{"compound": "NbHf₂N₂", "space_group": "R3m", "system": "keeping the Hf₂ZrN₂ lattice", "method": "r2SCAN", "theoretical bandgap energy [eV]": 0.00}
{"compound": "Al₂Ga₃InN₆", "space_group": "Cm", "system": "(001) biaxial strain, ε = -1%", "method": "HSE06@PBE", "theoretical bandgap energy [eV]": 2.90}
{"compound": "h-BN", "space_group": "P63/mmc", "system": "+1% biaxial strain in the (0001) plane, other dimensions held", "method": "HSE06@PBE", "theoretical bandgap energy [eV]": 4.72, "experimental value": "unstrained BN (hexagonal, P63/mmc): band gap = 5.9 eV (direct)"}
{"compound": "MoSeTe", "space_group": "P-3m1", "method": "GLLB-SC", "theoretical bandgap energy [eV]": 0.77}
{"compound": "Al₂AsSb", "space_group": "P3m1", "method": "PBEsol", "theoretical bandgap energy [eV]": 0.33}
{"compound": "MoTi₃CN", "space_group": "Imm2", "system": "+3% strain along the [010] axis, no transverse cell relaxation", "method": "r2SCAN", "theoretical bandgap energy [eV]": 0.00}
{"compound": "GaInAsP", "space_group": "Pmc2₁", "method": "AM05", "theoretical bandgap energy [eV]": 0.23}
{"compound": "Al₂GaYN₄", "space_group": "Cm", "system": "keeping the InGaAl₂N₄ lattice", "method": "HSE06", "theoretical bandgap energy [eV]": 3.64}
{"compound": "Ru₂CaP₂", "space_group": "I4/mmm", "system": "keeping the CaFe₂P₂ lattice", "method": "PBE+D2", "theoretical bandgap energy [eV]": 0.00}
{"compound": "1T-SnSe2", "space_group": "P-3m1", "method": "HSE03", "theoretical bandgap energy [eV]": 0.78, "experimental value": "band gap = 1.03 eV (CdI2 type, single crystal, 77 K, indirect, forbidden transitions, phonon energy ignored, optical absorption edge)"}
{"compound": "AuCu3-type In₃Y", "space_group": "Pm3̄m", "method": "rSCAN", "theoretical bandgap energy [eV]": 0.00, "experimental value": "band gap = 0 eV (L1_2, a metal, no gap)"}
{"compound": "Rb₅Cl₄I", "space_group": "P4/mmm", "method": "r2SCANh", "theoretical bandgap energy [eV]": 5.03}
{"compound": "NbTa₅N₆", "space_group": "Cm", "system": "uniaxial [100] strain of +1%", "method": "PBEsol", "theoretical bandgap energy [eV]": 0.00}
{"compound": "PdPtTe₄", "space_group": "P2₁/c", "method": "HSE06", "theoretical bandgap energy [eV]": 0.00}
{"compound": "NiAs-type MgTe", "space_group": "P63/mmc", "method": "HSE06@PBE", "theoretical bandgap energy [eV]": 1.49, "experimental value": "MgTe (phase not stated): band gap = 3.6 eV"}
{"compound": "Hf₂SrBaO₆", "space_group": "P4/mmm", "method": "GLLB-SC", "theoretical bandgap energy [eV]": 6.72}